Calculated properties

We ran r2SCAN+rVV10 on a Sb atom (in a molecule with no bond to the surface; bonded to 3 O) of intact adsorbed Sb(OEt)3 on α-cristobalite SiO2(101) with 4.9 Q³ silanols/nm² (coverage 0.61 per nm²) and found that its d_min(Sb–O) is 1.95 Å, its longest Sb–O bond is 1.99 Å and its Δz above the uppermost heavy atom of the adsorbate-free surface is 1.1 Å.